formula	symmetry	system	method	surface energy [J/m2]
GeSnSSe	R3m	(11-20) surface, 4.0 Å film	PET-MAD-S 1.6 (machine-learned potential)	0.22